Computed values

Compound & Symmetry & Functional & Calculated bandgap energy [eV] \\
\hline
Na$_{2}$O$_{5}$Si$_{2}$ & P2/c, No. 13 & HSE & 6.24 \\